Simulation summary

| crystal | system | theory | remark | result |
|---|---|---|---|---|
| wurtzite CoO(0001) with 5.7 bridging OH per nm² (a model of cobalt's native oxide) | reaction C2H3O2* + H2 → AcOH + H* at a full inhibitor layer of acetic acid (bound by AcOH + OH* → C2H3O2* + H2O; 5.7 per nm²), 1.40 nm² cell, gas at 10 Pa | transition-state theory on HSE06-D3(BJ)//r2SCAN+rVV10 | r2SCAN+rVV10 missed its lab check on layers' densities and losses; a higher saddle may lie on the way; the saddle may be that of another motion; the top comes before the co-reactant splits | log10 of the net turnover frequency in s⁻¹ at 150 °C, neglecting competing reactions -16.8; log10 of the net turnover frequency in s⁻¹ at 250 °C, neglecting competing reactions -12.1; log10 of the net turnover frequency in s⁻¹ at 350 °C, neglecting competing reactions -8.9; log10 of the net turnover frequency in s⁻¹ at 450 °C, neglecting competing reactions -6.6 |
| low-quartz SiO2 (0001) surface covered with geminal silanols at 9.7 OH groups per nm² | etch step (*O)2SiF2 + FNO(g) → (*O)SiF3 + *ONO (FNO breaking the Si-O back bond), 1.44 nm² cell | HSE06-D3(BJ)//r2SCAN+rVV10 with a CCSD(T) cluster correction | not checked against measurements | pre-reaction adsorption energy (negative = favorable) -0.35 eV; ΔE (separated reactants → product) 0.51 eV |
| the reaction cyclo[C(C(C)(CH2))CCHC(CH3)(O)CHCH]* → cyclo[C(C(C)(CH2))CCC(CH3)(O)CHCH]* + H* on Ru(10-11) | - | harmonic transition-state theory on RPBE//rev-vdW-DF2 | - | log10 of the forward rate constant in s⁻¹ at 200 °C 7.9; log10 of the forward rate constant in s⁻¹ at 300 °C 8.9; log10 of the forward rate constant in s⁻¹ at 400 °C 9.6; log10 of the site-normalized backward rate constant in s⁻¹ at unit coverages, 300 °C 7.1 |
| Ta(N(CH3)2)(NH3)* dissociation to Ta(NH3)* + N(CH3)2* on ε-TaN(10-11) (N-terminated) | - | rev-vdW-DF2 | this method puts whole depositions too far uphill | ΔE_rxn (species adsorbed separately) 0.10 eV |
| reaction Rh(MeCp)* + O* → Rh(cyclo[C(CH2)CHCHCHCH])* + OH* on Rh(211) | - | harmonic transition-state theory on optB88-vdW//rev-vdW-DF2 | the same calculation in rev-vdW-DF2 missed its lab check on barriers | log10 of the forward rate constant in s⁻¹ at 200 °C, per site at unit coverages -1.0; log10 of the forward rate constant in s⁻¹ at 300 °C, per site at unit coverages 1.4; log10 of the forward rate constant in s⁻¹ at 400 °C, per site at unit coverages 3.1; log10 of the site-normalized backward rate constant in s⁻¹ at unit coverages, 300 °C -2.0 |
| isolated slab with 7 metal-atom layers built from bulk P21/c HfO2 in the (-101) orientation | bare | PBEsol on r2SCAN+rVV10 geometries | not checked against measurements | E_surf (mean of both faces) 1.50 J m⁻²; energy with respect to the bulk monoclinic (P21/c) phase 462.3 meV per cation; abs. face-to-face vacuum-level offset 0.00 eV |
| gas-phase reaction Si(CH3)3(OCH3) + Si(NH2)(OSiH3)3 → Si(CH3)3(NHSi(OSiH3)3) + CH3OH | second reactant: a molecular model of an amino group on oxide; surface modeled: silicon oxynitride | PBE0-D3(BJ)//ωB97X-D3(BJ) | not checked against measurements | ΔrH(298 K) 23.5 kJ/mol |
| amorphous In-Ga-Zn oxide (In:Ga:Zn = 3:1:2) | O atom (bonded to 1 In, 1 Ga and 1 Zn; 3.17 Å from the defect) at an O vacancy (charge +2; the missing O was bonded to 3 In and 1 Zn; nearest metals In at 2.4 Å, In at 2.5 Å, In at 2.6 Å, Zn at 2.8 Å and In at 3.5 Å) | HSE06 on r2SCAN geometries | such values missed their lab check; a learned potential made the glass | ¹⁷O quadrupole coupling constant (C_Q) -3.48 MHz |
| isolated Ag atom on substrate-free 1H-MoS2 single layer with a through-thickness S divacancy, one S atom missing from each face at the same lateral site | - | rev-vdW-DF2 on r2SCAN+rVV10 geometries | the same calculation in r2SCAN+rVV10 missed its lab check | binding energy at the most stable site, relative to the free atom (positive = bound) 2.13 eV; penetration transition-state energy vs. free atom 2.08 eV; energy relative to an adatom on the pristine sheet at its deepest site -1.42 eV; transition-state energy for passing through the sheet, relative to an adatom on the pristine sheet 2.79 eV |
| HCl/Si(100)-(2×1)-H (one H bonded to each dimer atom) | coverage 0.85 per nm², intact | rev-vdW-DF2//r2SCAN+rVV10 | not checked against measurements | adsorption energy, negative when adsorption is favourable -0.17 eV |
| removal of one neutral chlorine atom from SbFCl⁺ in vacuum to leave SbF⁺ | - | ωB97M-V//ωB97X-D3(BJ) | not checked against measurements | dissociation energy at 0 K 3.44 eV |
| the gas-phase dissociative electron attachment e⁻ + GaH(OMe)2 → GaH(OMe) + OCH3⁻ | - | ωB97M-V//ωB97X-D3(BJ) | not checked against measurements | thermochemical reaction threshold ΔE(0 K) 2.34 eV |